SrScCu10 (space group P6/mmm) (+1.5% uniaxial strain along [0001]) was studied in GGA-PBE, where its lattice constant a equals 5.060 Å, its lattice constant c equals 8.325 Å, its density equals 6.910 g/cm³, its mean distance to the nearest neighbour equals 2.588 Å, its shortest distance from Sr to its first shell of neighbours equals 2.921 Å and its longest distance from Sr to its first shell of neighbours equals 3.303 Å.